DFT results

compound  symmetry  system  functional  remark  result
Al in place of one Co atom 0.9 Å below the Co/Si-terminated CoSi(100) surface  -  Al relaxes off the site  BEEF-vdW on rescaled rev-vdW-DF2 geometries  the same calculation in rev-vdW-DF2 missed its lab check on pure metals; the clean slab may be magnetic  E_f(Al_Co) vs. solid Al and FM bulk Co 0.84 eV
system of two uncharged Li atoms in free space  -  lowest electronic state found, spin-unrestricted  scalar-relativistic CCSD(T)  less sure, as one determinant describes the pair poorly; unlike r2SCAN's  net number of unpaired spins at a separation of 1.3 Å 0.00
bare Cu(111)  -  ordered monolayer of the thiol C12H23F3S (R-SH → RS* + ½ H2, R = 12,12,12-trifluorododecyl), 4.55 molecules per nm², 1 per cell  rev-vdW-DF2  not checked against measurements  work function of the bare surface 5.08 eV
tetragonal SrTiO3(001) exposing a bare SrO surface plane  -  etch step *Sr + *OH + HBr(g) → *Sr-Br + H2O(g) (HBr turning OH into H2O, with its Br going to Sr; once the site has reacted with 1 HBr), 1.21 nm² cell  r²SCAN+rVV10  not checked against measurements  energy change of reaction, separated reactants to products after desorption -1.05 eV
gaseous [GaF3]2  -  name: gallium trifluoride dimer  ωB97M-V//ωB97X-D3(BJ)  not checked against measurements  adiabatic ionization energy 13.15 eV; electron affinity (vertical) 0.90 eV; adiabatic EA with rearrangement of the anion 2.35 eV; vertical detachment energy of the rearranged anion 5.18 eV
isolated neutral P–Ag diatomic system  -  lowest electronic state found, spin-unrestricted  scalar-relativistic r²SCAN  -  net number of unpaired spins at a separation of 0.6 Å 0.00; net number of unpaired spins at a separation of 0.7 Å 0.00; net number of unpaired spins at a separation of 0.8 Å 2; net number of unpaired spins at a separation of 0.9 Å 2; net number of unpaired spins at a separation of 1 Å 2; net number of unpaired spins at a separation of 1.1 Å 2
a free-standing (011) film of 8 cation layers cut from polar orthorhombic (Pca21) HfO2  -  polar axis c, at -3% biaxial strain, bare  r²SCAN+rVV10  the same calculation in HSE06 missed its lab check; it may have no barrier to the lower form; only metastable; the k-mesh can miss a band edge  bulk-based ionization potential (IP) of the positive polar face 6.60 eV; IE from the bulk valence band edge (P⁻ face) 8.13 eV
disilicon dinitride oxide  Cmc21  Mo(i) center  r²SCAN with HSE06 band edges  a lower state may be missing; an unsure finite-size correction  zero-phonon line for electron capture in charge state +2 3.93 eV; lattice relaxation energy for electron capture by the +2 charge state 1.54 eV; mean phonon energy E_ph for capture of an electron by the +2 charge state 60 meV; lower limit of the Huang-Rhys parameter for electron capture at q = +2 25.6; classical ΔE_b for nonradiative electron capture at charge +2 0.93 eV; emission linewidth at 300 K for electron capture by the +2 charge state 0.79 eV
isolated neutral N–Rb diatomic system  -  lowest electronic state found, relative to the separate atoms  scalar-relativistic CCSD(T)  not checked against measurements  interaction energy at a separation of 0.45 Å 764.6 eV; interaction energy at a separation of 0.5 Å 568.5 eV; interaction energy at a separation of 0.6 Å 333.9 eV; interaction energy at a separation of 0.7 Å 203.1 eV; interaction energy at a separation of 0.8 Å 122.6 eV; interaction energy at a separation of 0.9 Å 73.15 eV
reaction cyclo[CCHCHCHCHCH]* → cyclo[CCCHCHCHCH]* + H* on Si-terminated TiSi(210) (axes b < c < a)  -  -  RPBE//rev-vdW-DF2  -  intrinsic activation energy of the surface step, from the adsorbed reactant 0.95 eV
In-doped 3C-SiC (F-43m) with 3.7% of the C sites substituted (1.8×10²¹ cm⁻³)  -  periodic array of neutral dopants, at the undoped r2SCAN lattice, no spin-orbit coupling  r2SCAN  not checked against measurements  rms hole–defect scattering matrix element of the dopant multiplied by supercell volume Ω, for q = 0.83 Å⁻¹ at 0.26 eV from the valence band maximum 26 eV Å³
first transition state in the aqueous cleavage of the Si-O bond of Si(CH3)(OH)2-OSiH3 (a cluster model of a low-k organosilicate) by acid hydrolysis with H3O⁺  -  3 further explicit waters, etchant at 1 mol/L, associative path; at this point: Si-O forms and 2 H transfers  B3LYP-D4/C-PCM  -  Si-O bond distance (bond to the leaving group) 1.820 Å; absolute value of the imaginary frequency 261 cm^-1; r(Si–O, forming) 2.033 Å; angle between the forming bond and the leaving-group bond 173 degrees
isolated neutral In–Pb diatomic system  -  lowest electronic state found, classical scattering by the repulsive part of the potential, by centre-of-mass energy  scalar-relativistic Hartree-Fock  not checked against measurements  momentum transfer cross-section σ_mt at a collision energy of 100 eV 5.96 Å²; momentum transfer cross-section σ_mt at a collision energy of 300 eV 3.95 Å²; momentum transfer cross-section σ_mt at a collision energy of 1000 eV 2.28 Å²; momentum transfer cross-section σ_mt at a collision energy of 3000 eV 1.27 Å²
B4 zinc monoxide  -  Mg(Zn)-V(Zn) associate, charge -1, spin 1/2, about Cs symmetry, nucleus: Zn with 4 O at 1.92 to 2.01 Å, 2.01 Å from the atom with the most spin  r²SCAN on HSE06 geometries  -  ⁶⁷Zn quadrupolar coupling constant C_Q 10.5 MHz; net unpaired spin inside the atomic Voronoi polyhedron 0.014 electrons
process HF + SiF3(OAs(OH)2) → SiF4 + As(OH)3 in the aqueous phase  -  undissociated molecules at 1 mol/L in pure water, no explicit solvent  r²SCAN-D4/SMD//B3LYP-D4  checked against only a few measurements; the continuum hydrates HF too weakly  Gibbs free energy change for the reaction at 25 °C -21.1 kJ/mol
a-SiO2/a-InGaZnO4 stack  -  In atom (bonded to 4 O at 2.09 to 2.15 Å and 1 F at 2.10 Å; bonded to the added F; 0.8 Å into the amorphous InGaZnO4 from the interface) at an O vacancy with added 2 F (charge 0; 1.3 Å into the amorphous InGaZnO4 from the interface) in a stack  PBEsol ΔSCF on HSE06 geometries  atoms' shifts narrowly missed their lab check; one small model of the interface; a final state kept from drawing electrons into an empty level  In 3d core-electron binding energy shift (ΔCEBE), zeroed at the interior average of the amorphous InGaZnO4 film without the defect 1.20 eV; initial-state contribution to the In 3d core-level shift relative to the mean line position inside defect-free amorphous InGaZnO4 0.99 eV; In 3d CLS, screening part (ref. mean line inside defect-free a-InGaZnO4) 0.21 eV
bare cobalt(0001)  -  bis(ethylcyclopentadienyl)ruthenium adsorbed on a full inhibitor layer of acetic acid (bound by AcOH → C2H3O2* + ½ H2; 6.8 per nm²), less one molecule per cell,, 1.47 nm² cell, gas at 10 Pa  transition-state theory on optB88-vdW//r²SCAN+rVV10  not checked against measurements; with estimated vibrations  log10(θ) at adsorption-desorption equilibrium for the intact molecule, 250 °C, reactions ignored -4.6
elementary step SiHI2* + * → SiHI* + I* on C54-TiSi2(111) with Si termination  -  -  harmonic transition-state theory on RPBE//rev-vdW-DF2  -  log10 of the forward rate constant in s⁻¹ at 200 °C 12.0; log10 of the forward rate constant in s⁻¹ at 300 °C 12.0; log10 of the forward rate constant in s⁻¹ at 400 °C 12.1; log10(k_rev/s⁻¹) at 300 °C, per site at unit coverages 9.4
amorphous indium gallium zinc oxide (In:Ga:Zn = 2:1:2 in atomic ratio) with interstitial hydrogen  -  161-atom sample no. 4, Fermi level at the conduction band minimum, against ½H2  DD-PBE0  a learned potential made the glass; not checked against measurements; corrected for the glass's own relaxation  lowest defect formation energy over all sites, charge state +1 -1.14 eV
gaseous ZrOI  -  name: iodooxozirconium  PBE0-D3(BJ)//ωB97X-D3(BJ)  not checked against measurements; probably a little low, as the bonds to iodine come out too short  electron affinity (vertical) 1.46 eV; anion vertical detachment energy 1.59 eV
gas-phase dissociative electron attachment e⁻ + MoOCl(NEtMe) → MoCl(NEtMe) + O⁻  -  -  r²SCAN-D4//ωB97X-D3(BJ)  not checked against measurements; a ground state's spin is unsure  thermochemical reaction threshold ΔE(0 K) 5.17 eV
a-InGaZnO4 cooled at a rate of 3 × 10¹² K/s  -  metal with a share of the trapped electrons at an O vacancy (charge 0)  LAK on r²SCAN geometries  such values missed their lab check, which had only other elements; a learned potential made the glass; some sites may ionize in a larger cell; some sites include a lasting rearrangement of the glass  absolute value of C_Q(¹¹⁵In), averaged over 18 In-occupied sites 265 MHz; ¹¹⁵In C_Q magnitude (min. of 18 In sites) 74 MHz; max abs(C_Q) for ¹¹⁵In over 18 sites where that atom is In 482 MHz; ¹¹⁵In NQCC (C_Q) magnitude scatter (1σ, N = 18 In sites) 119 MHz; absolute value of C_Q(¹¹⁵In), averaged over the 8 sites with 4-fold oxygen coordination 273 MHz; absolute value of C_Q(¹¹⁵In), averaged over the 8 sites with 5-fold oxygen coordination 212 MHz
dissociation of CH3CHFCH3⁺ into CH3CHF⁺ and CH3 in the gas phase  -  parent molecule: 2-fluoropropane  ωB97M-V//ωB97X-D3(BJ)  not checked against measurements  energy of dissociation at 0 K 0.89 eV
amorphous Nb2O5  -  one Ar atom, at one cell's lowest site, centred 2.98 Å from the nearest atom of the undisturbed glass, closest contact Ar to O 3.15 Å  PBE0-D3(BJ) on r²SCAN+rVV10 geometries  not checked against measurements; a learned potential made the glass; bonds of the glass change  E_sol (vs. free gas, < 0 if bound) -0.19 eV
polar orthorhombic zirconium(IV) oxide  -  Pd(Zr) center  r2SCAN  the spin is unsure  N_unpaired (q = +1) 1; N_unpaired (q = 0) 0.0; N_unpaired (q = -1) 1; N_unpaired (q = -3) 1; N_unpaired (q = -4) 0.0; Pd local moment for q = +1 (PAW sphere) 0.12 μB
gaseous NiCl2(C2H4)  -  -  PBE0-D3(BJ)  -  energy of the BS singlet above the triplet 35.7 kJ/mol
*AlHI2 → *AlI2 + *H over Mo(110)  -  -  RPBE//rev-vdW-DF2  a bond is so stretched that an adsorbate may be little more than its pieces; no saddle, as the path falls straight to the products; a reactant or product has no intact minimum; further bonds break past the saddle  maximum energy along the proposed reaction path, relative to the adsorbed reactant 0.17 eV
amorphous Ta2O5 with 4.7 OH per nm²  -  Mo(C6H6)2 adsorbed, 1.27 nm² cell, gas at 10 Pa  transition-state theory on rev-vdW-DF2//r²SCAN+rVV10  not checked against measurements; a structure isn't fully relaxed; one patch of a glass that a learned potential made; the slab has a lower form  log10(θ) at adsorption-desorption equilibrium for the intact molecule, 250 °C, reactions ignored -4.5
cleavage of iodine from surface-bound MoO2I2, with MoO2I and I both staying adsorbed, on tetragonal MoSi2(112) terminated by silicon  -  -  harmonic transition-state theory on r²SCAN+rVV10//rev-vdW-DF2  the same calculation in rev-vdW-DF2 missed its lab check on barriers; the barrier may be too low, as DFT didn't follow the whole path  log10 of the fraction of gas-phase collisions with the surface that lead to reaction at 300 °C 0.0
*HCHO → *CH2 + *O over W(110)  -  -  rev-vdW-DF2  this method missed its lab check  intrinsic activation energy of the surface step, from the adsorbed reactant 0.31 eV; energy of the activated complex relative to the reactant in the gas phase -2.17 eV
gaseous tetrakis(dimethylamino)germane (Ge(NMe2)4)  -  Ge atom (bonded to 4 N), isolated molecule  r²SCAN ΔSCF on r²SCAN+rVV10 geometries  a 3p hole stands in for the 3d one  Ge 3d5/2 photoelectron peak position on a vacuum-referenced binding-energy scale calibrated with one experimental line 35.85 eV; XPS chemical shift of Ge 3d5/2 vs. Ge bonded to 4 H in GeH4(g) -1.00 eV; initial-state component of the Ge 3d5/2 binding energy shift with respect to Ge coordinated by 4 H atoms in gaseous GeH4 -0.09 eV; final-state term of ΔBE(Ge 3d5/2) vs. gas-phase GeH4 (reference Ge bonded to 4 H) -0.91 eV
otherwise H-covered Si(001)-2×1  -  band of the bend of SiH bonded to Ge and two Si (2 modes per cell) at the reacting site after the step GeH4(g) → GeH3* + H* (at the two atoms of one dimer (bare Si and bare Ge)), 2.4 nm² cell  rev-vdW-DF2  not checked against measurements; the product may have lower forms  IR intensity per cell with the field normal to the surface 0.6 km/mol